[DD-PBE0 on HSE06 geometries] β-Si3N4, gold-on-silicon substitution, charge +1, spin 1, about C1 symmetry, nucleus: Si with 4 N at 1.70 to 1.76 Å, 1.76 Å from the atom with the most spin (remark: the isotropic part lacks core polarization): A_iso(²⁹Si) = 6.59 MHz, ²⁹Si dipolar hyperfine coupling T (A∥ = a_iso + 2T) = -0.30 MHz
[PBEsol on HSE06 geometries] Si-I, zinc–fluorine defect pair (Zn_Si–F_i), charge 0, spin 1/2, about Cs symmetry, nucleus: Si with 4 Si at 2.36 Å, 3.7 Å from the atom with the most spin, mean of 2 alike (remark: the isotropic part lacks core polarization): A_iso(²⁹Si) = -9.41 MHz, ²⁹Si dipolar hyperfine coupling T (A∥ = a_iso + 2T) = -3.16 MHz